Computed values

CaLaAuZn [F-43m]
functional: MACE-MPA-0 (machine-learned potential)
formation energy from the elements: -0.56 eV/atom

Ga4PN3 [Pm-3m]
functional: RPA@r²SCAN
formation energy from the elements: 0.28 eV/atom

Rb6OTe2 [P-3m1]
functional: r²SCAN
formation energy from the elements: -1.19 eV/atom

Cs3RbAu2P2 [Pm]
functional: PBEsol+D3(BJ)
formation energy from the elements: -0.51 eV/atom

FrCsKLaI6 [F-43m]
functional: r²SCAN
formation energy from the elements: -1.89 eV/atom

KCdSbBrF5 [P1]
functional: SG4
remark: doubtful: it includes the strain energy of another functional's geometry
formation energy from the elements: -2.09 eV/atom

strontium nitride chloride [R-3m]
functional: PET-OMat-S+D3(BJ) (machine-learned potential)
formation energy from the elements: -1.67 eV/atom

Sn3C [Imm2]
functional: r²SCAN
formation energy from the elements: 0.55 eV/atom

ZrTi2AlIn2 [I4/mmm]
functional: r²SCAN
formation energy from the elements: -0.36 eV/atom

Mg2ZnSSeTe [C2]
functional: optB88-vdW
remark: doubtful: it includes the strain energy of another functional's geometry
formation energy from the elements: -1.09 eV/atom

CaTi2N3 [Immm]
functional: MACE-MPA-0 (machine-learned potential)
formation energy from the elements: -1.56 eV/atom

MoSiN2 [P3m1]
functional: PBEsol
formation energy from the elements: -0.74 eV/atom